C14H13N3O4S (P-1); r²SCAN+rVV10; electron band mass: 11.00 mₑ
hexagonal BaGaGe (P6_3/mmc); r2SCAN; elastic constant C11: 99.6 GPa; elastic constant C12: 18.9 GPa; elastic constant C13: 24.6 GPa; elastic constant C33: 77.7 GPa; elastic constant C44: 38.9 GPa
LiScCl4 (P2/m); r²SCAN+rVV10; electron m* (∥ b): 0.66 mₑ
PtIn6Ge2O9 (Fm-3m); r2SCAN; electron occupation of the 4s subshell per germanium atom: 0.6; occupied Ge 4s band centre relative to the VBM: -8.62 eV; electron occupation of the 4p subshell per germanium atom: 1.0; occupied Ge 4p band centre relative to the VBM: -5.69 eV; electron occupation of the 2p subshell per oxygen atom: 4.9; occupied O 2p band centre relative to the VBM: -4.04 eV
orthorhombic CaReO4Cl·2H2O (Cmcm); r2SCAN; electron band mass: 2.00 mₑ
monoclinic AmSbO4 (P2_1/c); r2SCAN; electron band mass: 4.30 mₑ
monoclinic MgPdGa3 (P2_1/c); r2SCAN; enthalpy of formation: -0.30 eV atom⁻¹
orthorhombic Mg6PdAu5 (Immm); r2SCAN; enthalpy of formation: -0.63 eV atom⁻¹
Rb3TeO3F3 (R3); r2SCAN; n-type DOS effective mass: 0.69 mₑ; effective density of states in the conduction band at 300 K: 1.5e+19 per cm³; energy separation to the next conduction band: 3.02 eV; effective mass (holes): 45 mₑ; hole DOS mass m_dh: 24 mₑ; effective density of states in the valence band at 300 K: 2.9e+21 per cm³
K3Cu2Cl6 (Immm); r²SCAN+U+rVV10; largest sphere-integrated spin magnetisation: 0.24 μB
tetragonal CaLa2Ir2 (P4/mbm), 193Ir nuclear gamma resonance (NGR) spectrum; r2SCAN; Ir isomer shift relative to Ir metal: 2.56 mm/s
monoclinic V2RuPd6 (C2/m); r2SCAN; local magnetic moment on V: 1.53 μB; local magnetic moment on Ru: -1.02 μB